| compound | symmetry | case | functional | remark | result |
|---|---|---|---|---|---|
| Co$_7$Ag | Fmm2, No. 42 | biaxially strained by +3% in the (001) plane, cell otherwise fixed | PBEsol | doubtful | strain energy E$_s$ 28.18 meV per atom |
| Sc$_2$FeGa$_4$Sn$_2$ | I4/mmm, No. 139 | biaxially strained by +1.5% in the (001) plane | MACE-MPA-0 (machine-learned potential) | - | strain energy E$_s$ 3.265 meV per atom; average in-plane stress (σ$_{xx}$ + σ$_{yy}$)/2 (tensile > 0) 1.727 GPa |
| CdHg$_3$Zn$_3$Te$_7$ | R3m, No. 160 | biaxially strained by -2.4% in the (0001) plane | SG4 | - | strain energy E$_s$ 9.411 meV per atom; average in-plane stress (σ$_{xx}$ + σ$_{yy}$)/2 (tensile > 0) -1.957 GPa |
| Ti$_8$Ge | I4/mmm, No. 139 | +2% uniaxial strain parallel to [110] | GFN1-xTB (tight binding) | - | strain energy E$_s$ 2.347 meV per atom; uniaxial stress σ (positive in tension) 2.149 GPa |
| Cs3MoO3H3 | R3 | +2% uniaxial strain along [1-100], other dimensions held | r2SCAN | - | strain energy E$_s$ 0.777 meV per atom; uniaxial stress σ (positive in tension) 0.782 GPa |
| InSbF$_6$ | C2/m, No. 12 | +3% [100] uniaxial strain, lateral dimensions fixed | PBEsol | - | strain energy E$_s$ 0.358 meV per atom; uniaxial stress σ (positive in tension) 0.840 GPa |
| stannite Cu2ZnSiTe4 | I-42m | +1.6% biaxial strain in the (001) plane | SevenNet-l3i5 (machine-learned potential) | - | strain energy E$_s$ 2.445 meV per atom; average in-plane stress (σ$_{xx}$ + σ$_{yy}$)/2 (tensile > 0) 0.898 GPa |
| Zr$_5$Ni$_4$Al | P4/m, No. 83 | -1.6% uniaxial strain parallel to [110] | MACE-MPA-0 (machine-learned potential) | - | strain energy E$_s$ 1.139 meV per atom; uniaxial stress σ (positive in tension) -1.309 GPa |